Crystal	Symmetry	Functional	Smallest vertical gap relative to the band gap E_g, both from DD-r2SCANH [eV]
CsAuO2	I41/amd	DD-r2SCANH with spin-orbit coupling	0.01
CsCl-type CsI	Pm3̄m	DD-r2SCANH with spin-orbit coupling	0.00
AgCuS	Cmcm	DD-r2SCANH with spin-orbit coupling	0.00
RbZnP₃O₉	R32	DD-r2SCANH with spin-orbit coupling	0.00
K₂Cd(N₃)₄	C222	DD-r2SCANH with spin-orbit coupling	0.03
Ba₂AgO₂Cl	R3̄m	DD-r2SCANH with spin-orbit coupling	0.02
Cu3SbS3	R-3	DD-r2SCANH with spin-orbit coupling	0.57
CsAuCl₆	R3̄m	DD-r2SCANH with spin-orbit coupling	0.00
LiY₂CuTe₄	P3m1	DD-r2SCANH with spin-orbit coupling	0.78
Ba₂MgF₆	I4/mmm	DD-r2SCANH with spin-orbit coupling	0.03
CsPO3	C2221	DD-r2SCANH with spin-orbit coupling	0.19
PbCuO₂Br	Cmcm	DD-r2SCANH with spin-orbit coupling	0.18
CsRb₂BiF₆	R3	DD-r2SCANH with spin-orbit coupling	0.05
ScAl(OH)₆	P2₁	DD-r2SCANH	0.04
K₂PtTe₂	Immm	DD-r2SCANH with spin-orbit coupling	0.59
Ca₂AuO₂Cl	R3̄m	DD-r2SCANH with spin-orbit coupling	0.00